We ran HSE06 ΔSCF on r²SCAN+rVV10 geometries on an O atom (in a molecule with no bond to the surface; bonded to C) of intact adsorbed benzaldehyde on non-crystalline SiO2 carrying 4.1 Si-CH3 terminations per nm² of surface (coverage 0.69 per nm²) (remark: its lab check passed, but had no case like this; one small patch, and a learned potential made the glass; at best metastable, as a reacted form is lower) and found that its core-level O 1s binding energy (from the vacuum level of the adsorbate-free surface, calibrated to one measured line) is 536.26 eV and its core-level O 1s binding-energy shift (relative to the substrate's own line) is -1.02 eV.